Crystal & Symmetry & Functional & Formation energy [eV/atom] \\
\hline
CaPb$_{2}$F$_{6}$ & I4/mmm, no. 139 & r²SCAN & -3.1 \\
La$_{3}$Ru$_{2}$Si$_{3}$ & Cmcm, no. 63 & r²SCAN & -0.7 \\
BiCdO$_{2}$Cl & P2$_{1}$/m, no. 11 & r2SCAN+rVV10 & -1.4 \\
Cs$_{2}$FeO$_{3}$ & Cmcm, no. 63 & r2SCAN+U & -1.5 \\
double perovskite CdO6Sr2W & #14 & r²SCAN & -2.6 \\
CaAu$_{3}$Si$_{2}$ & P6/mmm, no. 191 & r²SCAN & -0.2 \\
Ba4As2O & I4mm & HSE & -1.7 \\
Ca3Cu3ZnGa & Cmc21 & GGA-PBE & -0.2 \\